DFT results

As_Al defect near the Al2O3/In0.5Ga0.5As(001) interface with cation termination, 5.8 Å into the amorphous Al2O3 from interface 1, the upper cation-terminated (001) face of In0.5Ga0.5As against Al2O3, at a site bonded to 5 O / TASK (remark: one site in one model; one charge is only metastable; includes a wider rearrangement of the stack; not converged with the cell's size; the same calculation in HSE06 missed its lab check) / +2/0 trap level above the In0.5Ga0.5As valence band edge -0.22 eV / +1/0 trap level above the In0.5Ga0.5As valence band edge -1.51 eV
P-on-In substitution close to the interface of a pseudomorphic In0.5Ga0.5As layer on InP(001), 1.0 Å into InP from interface 1, local environment 2 As + 2 P / HSE06 (remark: one site in one model; one charge is only metastable; this method missed its lab check) / +1/0 trap level above the In0.5Ga0.5As valence band edge 0.58 eV / distance below the In0.5Ga0.5As CBM of the Fermi level at which charge states +1 and 0 have equal formation energy -0.07 eV / +1/0 trap level above the InP valence band edge 1.04 eV / distance below the InP CBM of the Fermi level at which charge states +1 and 0 have equal formation energy 0.28 eV / 0/-1 trap level above the In0.5Ga0.5As valence band edge 1.20 eV / distance below the In0.5Ga0.5As CBM of the Fermi level at which charge states 0 and -1 have equal formation energy -0.69 eV
As vacancy near the interface of In0.5Al0.5As strained in-plane to the In0.5Ga0.5As(001) lattice, 5.1 Å into In0.5Al0.5As from interface 1, local environment 2 Al + 2 In / r²SCAN (remark: one site in one model; one charge is only metastable; includes a wider rearrangement of the stack; the same calculation in HSE06 missed its lab check) / -1/-2 trap level above the In0.5Ga0.5As valence band edge 1.03 eV